Computed values

## CsRb3Te2 (P-4m2)
PET-OMat-S (machine-learned potential) results
formation energy per atom: -1.0 eV atom⁻¹

## VW3CN3 (P-6m2)
PET-OMAD-S (machine-learned potential) results
formation energy per atom: -0.6 eV atom⁻¹

## Hg2Zn3STe4 (R3m)
HSE06 results
formation energy per atom: -0.5 eV atom⁻¹

## Ca2AuZn3 (R-3m)
vdW-DF-C09 results
formation energy per atom: -0.4 eV atom⁻¹

## Mn5S2Te3 (R3m)
PET-OMat-S (machine-learned potential) results
remark: not the ground state
formation energy per atom: -0.2 eV atom⁻¹

## Ti3Ag2NiGaAl2 (Amm2)
r²SCAN+rVV10 results
formation energy per atom: -0.3 eV atom⁻¹

## LaLi4Ag2 (I4/mmm)
SCAN results
remark: doubtful: it includes the strain energy of another functional's geometry
formation energy per atom: -0.1 eV atom⁻¹

## GeSi8C (R3m)
BEEF-vdW results
formation energy per atom: 0.2 eV atom⁻¹

## Ba3GeO (Imma)
r²SCAN results
formation energy per atom: -1.5 eV atom⁻¹

## CsInCl3 (Fm-3m)
SCAN+rVV10 results
formation energy per atom: -1.7 eV atom⁻¹

## PdPt2As2 (R-3m)
r²SCAN results
formation energy per atom: -0.4 eV atom⁻¹

## TiAuZn2 (P4/mmm)
MS-PBEl results
formation energy per atom: -0.3 eV atom⁻¹

## TiNb3S8 (C2/m)
MACE-MPA-0 (machine-learned potential) results
remark: doubtful: it includes the strain energy of another functional's geometry
formation energy per atom: -1.0 eV atom⁻¹

## Au3AsS4 (Pmn21)
HSE06 results
remark: doubtful: it relaxed to a cell whose proportions differ from the given one's by over 8%
formation energy per atom: 0.0 eV atom⁻¹

## LiCuSi4P6 (Cm)
GGA-PBEsol results
formation energy per atom: -0.3 eV atom⁻¹

## Ti2PtPd (Cmmm)
vdW-DF-cx results
remark: doubtful: it includes the strain energy of another functional's geometry
formation energy per atom: -0.8 eV atom⁻¹

## LaCu2InO4 (P-3m1)
vdW-DF-C09 results
formation energy per atom: -1.8 eV atom⁻¹

## Ba2ZnO2ClBr (I4mm)
r²SCAN results
formation energy per atom: -2.5 eV atom⁻¹

## SrPtZn2Si (I4mm)
PET-OMAD-S (machine-learned potential) results
formation energy per atom: -0.5 eV atom⁻¹

## ScCu4Al (F-43m)
GGA-PBEsol results
formation energy per atom: -0.3 eV atom⁻¹

## ZrS2Br2 (C2/m)
LDA results
remark: doubtful: it includes the strain energy of another functional's geometry
formation energy per atom: -1.5 eV atom⁻¹

## MoSi4C5 (P3m1)
MACE-MPA-0 (machine-learned potential) results
formation energy per atom: -0.1 eV atom⁻¹

## WMoPt2 (Cmmm)
LDA results
formation energy per atom: -0.3 eV atom⁻¹

## Sc2Se2Te (Immm)
r²SCAN results
formation energy per atom: -1.8 eV atom⁻¹

## LiAg2NbSeS3 (Cm)
optB88-vdW results
formation energy per atom: -0.8 eV atom⁻¹

## TiGaAl (P4/nmm)
HSE06 results
remark: doubtful: it includes the strain energy of another functional's geometry
formation energy per atom: -0.3 eV atom⁻¹

## CsSn2F5 (I4/mmm)
GGA-PBEsol results
formation energy per atom: -2.4 eV atom⁻¹

## KRbGa2Te4 (I422)
GGA-PBEsol results
formation energy per atom: -0.7 eV atom⁻¹

## BeHg3S4 (I-42m)
r²SCAN results
formation energy per atom: -0.5 eV atom⁻¹

## SrYAuSe3 (Cmcm)
r²SCAN-L results
formation energy per atom: -1.6 eV atom⁻¹

## KNa2P (Fm-3m)
SevenNet-l3i5+D3(BJ) (machine-learned potential) results
formation energy per atom: -0.3 eV atom⁻¹

## Cs2TlCl5 (I4mm)
r²SCAN+D4 results
formation energy per atom: -1.7 eV atom⁻¹